Calculated properties

formula  case  method  remark  electric quadrupole coupling constant C_Q of the O-17 nucleus [MHz]
glassy InGaZnO4  O atom (bonded to 1 In, 1 Ga and 1 Zn; 3.54 Å from the defect) at an O vacancy (charge 0; the missing O was bonded to 2 In and 1 Ga; nearest metals In at 1.9 Å, In at 1.9 Å, Ga at 3.0 Å, In at 3.1 Å and Ga at 3.5 Å)  HSE06 on r²SCAN geometries  such values missed their lab check; a learned potential made the glass  5.35